HSE06 hybrid DFT gives H_i near the Al2O3/Al0.25Ga0.75N(0001) interface (depth 4.6 Å in amorphous Al2O3 from interface 2 (N-polar (000-1) Al0.25Ga0.75N/a-Al2O3), q = +1: bonded to 1 O, q = -1: bonded to 1 Al) (remark: one site in one model; its depth differs with its charge; this method missed its lab check) an ε(+1/-1) − E_VBM, Al0.25Ga0.75N of 3.19 eV, a distance below the Al0.25Ga0.75N CBM of the Fermi level at which charge states +1 and -1 have equal formation energy of 0.53 eV, a thermodynamic charge-state transition energy (+1/-1) measured from the valence band top of amorphous Al2O3 of 3.85 eV and an energy from the +1/-1 transition level up to the amorphous Al2O3 CBM of 1.59 eV.

HISS gives a gallium vacancy near the interface of SiO2 with the two polar faces of Al0.25Ga0.75N (3.9 Å deep in Al0.25Ga0.75N from interface 2, the N-polar (000-1) face of Al0.25Ga0.75N in contact with SiO2, 4-fold N coordinated) (remark: one site in one model; a metastable level in HSE06; a broken-symmetry spin state; the same calculation in HSE06 missed its lab check) an ε(+1/0) − E_VBM, Al0.25Ga0.75N of 1.46 eV.